YMgPd [P-62m], r2SCAN structure by PBEsol + Boltzmann transport with a constant relaxation time (remark: the same calculation in r2SCAN missed its lab check on Hall coefficients for a constant mean free path; the mean Hall coefficient's sign depends on the scattering that is assumed; so anisotropic that a polycrystal's value can lie far from the mean) -> ordinary low-field Hall coefficient R_H for B ∥ a at 295 K (negative for electrons) -1.34 ×10⁻¹⁰ m³/C, ordinary weak-field Hall coefficient at 295 K with the field along the c axis (negative for electron-like carriers) -5.00 ×10⁻¹⁰ m³/C, ordinary R_H at 295 K (low-field limit, directional average, negative if electron-like) -2.56 ×10⁻¹⁰ m³/C
YRhGa [Pnma, no. 62], r2SCAN-optimized geometry with lattice parameters b < a < c by PBEsol + Boltzmann transport with a constant mean free path (remark: the same calculation in r2SCAN missed its lab check; so anisotropic that a polycrystal's value can lie far from the mean) -> ordinary low-field Hall coefficient R_H for B ∥ a at 295 K (negative for electrons) 4.84 ×10⁻¹⁰ m³/C, low-field Hall coefficient R_0 for H ∥ b at T = 295 K -9.29 ×10⁻¹⁰ m³/C, ordinary weak-field Hall coefficient at 295 K with the field along the c axis (negative for electron-like carriers) 3.74 ×10⁻¹⁰ m³/C, ordinary R_H at 295 K (low-field limit, directional average, negative if electron-like) -0.239 ×10⁻¹⁰ m³/C
NiZnSb [F-43m, no. 216], r2SCAN lattice parameters and atomic positions by LAK + Boltzmann transport with a constant mean free path (remark: the same calculation in r2SCAN missed its lab check) -> ordinary Hall coefficient R_0 in the weak-field limit at 295 K (negative for electron-like carriers) 1.96 ×10⁻¹⁰ m³/C
NbPt3 [P21/m], r2SCAN structure, axes a < b < c by r²SCAN + Boltzmann transport with a constant relaxation time (remark: this method missed its lab check on Hall coefficients for a constant mean free path; the mean Hall coefficient's sign depends on the scattering that is assumed; so anisotropic that a polycrystal's value can lie far from the mean) -> ordinary R_H at 295 K (low-field limit, directional average, negative if electron-like) 2.07 ×10⁻¹⁰ m³/C
SrIr₂B₂ [Fddd, no. 70], relaxed using the r2SCAN functional, a the shortest axis and c the longest by HSE06 + Boltzmann transport with a constant mean free path (remark: the same calculation in r2SCAN missed its lab check; the mean Hall coefficient's sign depends on the scattering that is assumed; so anisotropic that a polycrystal's value can lie far from the mean) -> ordinary low-field Hall coefficient R_H for B ∥ a at 295 K (negative for electrons) 28.3 ×10⁻¹⁰ m³/C, low-field Hall coefficient R_0 for H ∥ b at T = 295 K 10.1 ×10⁻¹⁰ m³/C, ordinary weak-field Hall coefficient at 295 K with the field along the c axis (negative for electron-like carriers) -16.7 ×10⁻¹⁰ m³/C, ordinary R_H at 295 K (low-field limit, directional average, negative if electron-like) 7.25 ×10⁻¹⁰ m³/C
Hf₂Au [I4/mmm, no. 139], r2SCAN lattice parameters and atomic positions by PBEsol + Boltzmann transport with a constant mean free path (remark: the same calculation in r2SCAN missed its lab check) -> ordinary low-field Hall coefficient R_H for B ∥ a at 295 K (negative for electrons) 6.50 ×10⁻¹⁰ m³/C, ordinary weak-field Hall coefficient at 295 K with the field along the c axis (negative for electron-like carriers) 2.27 ×10⁻¹⁰ m³/C, ordinary R_H at 295 K (low-field limit, directional average, negative if electron-like) 5.09 ×10⁻¹⁰ m³/C
Nb₂GaC MAX phase, r2SCAN lattice parameters and atomic positions by LAK + Boltzmann transport with a constant relaxation time (remark: the same calculation in r2SCAN missed its lab check on Hall coefficients for a constant mean free path; a component's sign depends on the scattering that is assumed; so anisotropic that a polycrystal's value can lie far from the mean) -> ordinary low-field Hall coefficient R_H for B ∥ a at 295 K (negative for electrons) -3.84 ×10⁻¹⁰ m³/C, ordinary weak-field Hall coefficient at 295 K with the field along the c axis (negative for electron-like carriers) -0.070 ×10⁻¹⁰ m³/C, ordinary R_H at 295 K (low-field limit, directional average, negative if electron-like) -2.59 ×10⁻¹⁰ m³/C
LuCuAs2 [P4/nmm], r2SCAN structure by r²SCAN + Boltzmann transport with a constant mean free path (remark: this method missed its lab check; the mean Hall coefficient's sign depends on the scattering that is assumed; the bands' parts of the mean Hall coefficient nearly cancel, so unequal scattering could change even its sign; so anisotropic that a polycrystal's value can lie far from the mean) -> ordinary low-field Hall coefficient R_H for B ∥ a at 295 K (negative for electrons) -0.769 ×10⁻¹⁰ m³/C, ordinary weak-field Hall coefficient at 295 K with the field along the c axis (negative for electron-like carriers) 2.24 ×10⁻¹⁰ m³/C, ordinary R_H at 295 K (low-field limit, directional average, negative if electron-like) 0.234 ×10⁻¹⁰ m³/C